HfO2 (Pca21), F on O's site next to a vacancy of O, charge 0, spin 1/2, on the O site with 3 Hf at a mean 2.10 Å and the O site with 4 Hf at a mean 2.18 Å, about C1 symmetry, nucleus: Hf with 7 O at 2.04 to 2.27 Å, 3.49 Å from the atom with the most spin | HSE06 hybrid DFT (remark: hardly checked against measurements for such a metal; the electron may be partly the host's own; the orbital term is left out, and may be large; the isotropic part lacks core polarization) | ¹⁷⁷Hf HFC principal value Aii (lowest in magnitude): 8.64 MHz | hafnium-177 hyperfine interaction tensor eigenvalue with the middle absolute value: 9.36 MHz | ¹⁷⁷Hf HFC principal value Aii (greatest in magnitude): 10.2 MHz